gray As (R-3m), sheet, 4 layers by rVV10 (remark: doubtful) => WF 4.6 eV; vs experimental value: As (R-3m): work function 4.8 eV
Ca2Pd5PtAl4 (Cmmm) by SevenNet-0 (machine-learned potential) => mean atomic volume 18 Å³/atom
SrCo2N2 (I4/mcm), (100) surface, 6.0 Å film by PET-OMat-S (machine-learned potential) => surface formation energy 1.7 J/m2
Au3Ag2In (P2/m), (001) surface, 19.2 Å film by optB88-vdW (remark: doubtful: it includes the strain energy of another functional's geometry) => surface formation energy 0.8 J/m2
epsilon-In2S3 by GW (G₀W₀@r2SCAN) => theoretical maximum gap around the Fermi energy 1.371 eV, theoretical ε(lowest unoccupied) − ε(highest occupied) 1.371 eV; vs experimental value: In2S3 (β, I41/amd): band gap 2.0 eV
(10-10) YSc2S3 surface (P-3m1), 12.9-Å-thick slab by r2SCAN+SOC => DOS near E_F (about ±0.2 eV) 0.521 states/eV per atom
(100) Ti8In surface (I4/mmm), 17.7-Å-thick slab by N12 (remark: doubtful: it includes the strain energy of another functional's geometry) => surface formation energy 2.3 J/m2
ZrCuGa (Pnma), Fe replacing Cu (FeCu), 1/8 substitution by r2SCAN+rVV10 => substitution energy 0.7 eV
Sr3Zn2Sn2 (Immm), neutral interstitial Sn (Sn_i), 35-atom simulation cell, with respect to the elemental phases by r2SCAN+SOC => E_form 0.4 eV
Pd2Si (P31m), Sb substituting for Si (site 2 of 2), 1 in 9 by optB86b-vdW (remark: doubtful: it includes the strain energy of another functional's geometry) => substitution energy 0.7 eV
hexagonal WSi2 (P6222), Al substituting for W, 1 in 9 by BLYP => theoretical ε(lowest unoccupied) − ε(highest occupied) 0.000 eV
Y4SiSe3 (I4/mmm), neutral Si vacancy (VSi), 32-atom simulation cell, with respect to the elemental phases by r²SCAN => E_form 2.9 eV
(100) Sb5Se5S2 surface (C2/m), 6.6-Å-thick slab by HSE => theoretical energy band gap 0.0 eV
(10-10) KBiTe2 surface (R-3m), 5.2-Å-thick slab by PBEsol+D3(BJ) (remark: doubtful: it includes the strain energy of another functional's geometry) => surface formation energy 0.7 J/m2
(11-20) Y2ScN3 surface (P-3m1), 6.7-Å-thick slab by GGA-PBEsol => theoretical energy band gap 1.0 eV
CuAl2-type FeGe2, Ru replacing Fe (RuFe), 1/8 substitution by PBEsol+DMFT => maximum long-time d-shell magnetic moment in the paramagnetic phase 1.177 μB, largest instantaneous d-electron local moment 1.994 μB